Computed values

| crystal | case | functional | remark | length of the Si–F bond formed in the reaction, in the product geometry [Å] |
|---|---|---|---|---|
| (2×1) Si(100) with I on every dimer atom, one each | etch step (*Si)2(*SiI)SiI + F(g) → (*Si)2SiIF + *SiI• (F• breaking the Si-Si dimer bond), 1.18 nm² slab cell | r2SCAN+rVV10 | includes the strain of a crowded layer | 1.62 |